Calculated properties

When an m-HfO2 (-111) slab in vacuum (P21/c, 6 cation layers) (with 2 H2O taken up on each face, doped with 2 N for O and 1 O vacancy per 44 Å² cell, dopants in the second cation layer) is calculated with r²SCAN on r²SCAN+rVV10 geometries (remark: not checked against measurements), the E_sol (NH3 in, H2O out) is 3.277 eV per N.

We ran LDA on r²SCAN+rVV10 geometries on a free-standing β-Ga2O3 (100) slab (C2/m phase) with 6 cation layers (indexed on a 12.2 × 3.0 × 5.8 Å cell, 2×1 cell, bare, doped with 2 N for O and 1 O vacancy per 35 Å² cell, dopants in the outermost cation layer) (remark: not checked against measurements) and found that its E_sol (NH3 in, H2O out) is 2.198 eV per N and its change in the vacuum level difference across the slab relative to the undoped slab (surface closer to the dopants minus surface farther away) is 0.61 eV.

We ran PBEsol on r²SCAN+rVV10 geometries on a freestanding (110)-oriented rutile TiO2 (P42/mnm) film 6 cation layers thick (2×1 cell, bare, doped with 2 N for O and 1 O vacancy per 38 Å² cell, dopants in the middle layers) (remark: not checked against measurements) and found that its E_sol (NH3 in, H2O out) is 2.626 eV per N and its magnitude of the doping-induced change in the vacuum-level step is 0.19 eV.

We ran one-shot HSE06 on r²SCAN+rVV10 orbitals and geometries on a free-standing (-111) film of 6 cation layers cut from monoclinic (P21/c) ZrO2 (bare, doped with 1 N for O and 1 F for O per 44 Å² cell, dopants in the middle layers) (remark: not checked against measurements) and found that its N doping energy relative to HF and NH3 as reactants and H2O as product is 1.539 eV per N.

We ran PBEsol on r²SCAN+rVV10 geometries on an m-Hf0.5Zr0.5O2 (001) slab in vacuum (P21/c, 6 cation layers) (Hf and Zr in alternate planes, 2×1 cell, bare, doped with 1 N for O and 1 F for O per 53 Å² cell, dopants in the middle layers) (remark: not checked against measurements) and found that its N doping energy relative to HF and NH3 as reactants and H2O as product is 1.707 eV per N.

When a free-standing wurtzite (P6_3mc) ZnO(10-10) slab with 6 cation layers (2×1 cell, bare faces, 2 nitrogen in place of oxygen and 1 oxygen vacancy per 34 Å² cell, dopants in the second cation layer) is calculated with r²SCAN+rVV10 (remark: not checked against measurements), the E_sol (NH3 in, H2O out) is 2.803 eV per N and the change in the vacuum level difference across the slab relative to the undoped slab (surface closer to the dopants minus surface farther away) is -0.41 eV.